Simulation summary

HSE06 on r²SCAN geometries run on a-InGaZnO (In:Ga:Zn = 4:1:1), Zn atom (bonded to 4 O; 2.46 Å from the defect) at an O vacancy holding two H (charge +2; as one H on metal and a hydroxyl; the missing O was bonded to 3 In and 1 Zn; nearest metals In at 2.1 Å, In at 2.3 Å, Zn at 2.3 Å, In at 2.6 Å and Ga at 3.3 Å) (remark: such values missed their lab check; a learned potential made the glass; the sign means little, as η is near 1) finished: ⁶⁷Zn quadrupolar coupling constant C_Q = -20.0 MHz
r2SCAN run on indium zinc oxide (amorphous, 1 In per 5 Zn), Zn atom (bonded to 4 O; 3.94 Å from the defect) at an O vacancy holding two H (charge 0; as two H on metals; the missing O was bonded to 4 Zn; nearest metals Zn at 1.7 Å, Zn at 2.0 Å, Zn at 2.1 Å, Zn at 2.6 Å and In at 3.1 Å) (remark: such values missed their lab check; a learned potential made the glass) finished: ⁶⁷Zn quadrupolar coupling constant C_Q = -16.3 MHz, EFG asymmetry parameter η = 0.15
r2SCAN run on gallium zinc oxide (amorphous, 1 Ga per 5 Zn), Zn atom (bonded to 4 O; 3.23 Å from the defect) at an O vacancy holding one H (charge -1; as H on metal; the missing O was bonded to 1 Ga and 3 Zn; nearest metals Zn at 1.6 Å, Zn at 2.2 Å, Zn at 2.2 Å, Ga at 2.3 Å and Zn at 3.3 Å) (remark: such values missed their lab check; a learned potential made the glass; it may ionize in a larger cell; metals trap two of the electrons, and in HSE06 such forms are almost never as stable as charge +1) finished: ⁶⁷Zn quadrupolar coupling constant C_Q = 17.4 MHz, EFG asymmetry parameter η = 0.49
HSE06 on r²SCAN geometries run on amorphous In-Ga-Zn oxide (In:Ga:Zn = 1:3:6), Zn atom (bonded to 4 O; 2.28 Å from the defect) at interstitial H (charge -1; as a hydroxyl; nearest metals Zn at 2.3 Å, Zn at 2.3 Å, Zn at 2.6 Å, Zn at 2.7 Å and In at 2.8 Å) (remark: such values missed their lab check; a learned potential made the glass; metals trap two of the electrons, and in HSE06 such forms are almost never as stable as charge +1) finished: ⁶⁷Zn quadrupolar coupling constant C_Q = 24.2 MHz